1. monoclinic ordered GaP0.5As0.5 in Pm: PBEsol theoretical Eg 1.0 eV [observed: GaP0.5As0.5 (alloy, F-43m): band gap = 2.05 eV]
2. Ga3AsSb2 in I-4m2, (100) surface, 6.3 Å film: SCAN theoretical Eg 0.0 eV
3. monoclinic SnPtS4 in P2/m, two-dimensional structure, 2 ML: LDA theoretical Eg 1.2 eV
4. monoclinic ordered MoTe1.5S0.5 in Cm, two-dimensional structure, 2 ML: rev-vdW-DF2 theoretical Eg 0.7 eV
5. Ni3In2Bi2 in C2/m, (110) surface, 7.9 Å film: r2SCAN theoretical Eg 0.0 eV
6. (11-20)-oriented trigonal NiZnSn2 surface in P-3m1, slab thickness = 6.2 Å: PBEsol theoretical Eg 0.0 eV
7. NbWS2Se2 in Cm, sheet, 4 layers: PBE+D3(BJ) theoretical Eg 0.0 eV
8. (11-20)-oriented trigonal AlCu2InO4 surface in P-3m1, slab thickness = 4.7 Å: HSEsol theoretical Eg 1.5 eV
9. w-boron nitride in P6_3mc: GLLB-SC theoretical Eg 7.8 eV [observed: BN (h-BN, P63/mmc): band gap = 5.97 eV (approximate)]
10. (010)-oriented orthorhombic lanthanum tantalate surface, slab thickness = 14.7 Å: PBEsol theoretical Eg 3.3 eV
11. Sr2NF, (11-20) film, about 8 Å thick ({110} on the underlying cubic axes): HSE06 theoretical Eg 1.2 eV
12. orthorhombic AlInGaPSb2 in C222_1: PBE0 theoretical Eg 1.6 eV
13. trigonal BaAg2S2 in P-3m1: PBEsol theoretical Eg 0.7 eV
14. rocksalt lanthanum phosphide in Fm-3m: r2SCAN theoretical Eg 0.0 eV
15. aluminum antimonide, slab cut parallel to the (110) plane, ≈8 Å thick, Sb → As substitution at the outermost Sb sites: PBEsol theoretical Eg 0.0 eV
16. indium phosphide, slab cut parallel to the (110) plane, around 8 Å in thickness: HSE06 theoretical Eg 2.0 eV